First-principles data

Formula; Space group; System; measured; Functional; Result
rock-salt MgS; Fm-3m; +1.5% biaxial strain in the (111) plane; unstrained MgS (rock salt, Fm-3m): static permittivity 11; DFT (PBEsol); static dielectric constant 16
cubic SrTiO3; -; +1.6% uniaxial strain along [111]; -; rigid-ion Morse (force field); lowest optical phonon at the zone centre (negative if imaginary) 156.1 cm⁻¹
ordered ZnS0.5Se0.5; P3m1; -4.5% biaxial strain in the (0001) plane; -; Stillinger-Weber (force field); "energy relative to the unstrained cell 47.72 meV/atom; mean in-plane stress, positive in tension -9.690 GPa"
ordered Hf0.25Ti0.75O2; C2/m; -2% biaxial strain in the (100) plane; -; PET-MAD-S 1.6 (machine-learned potential); "energy relative to the unstrained cell 8.581 meV/atom; mean in-plane stress, positive in tension -6.304 GPa"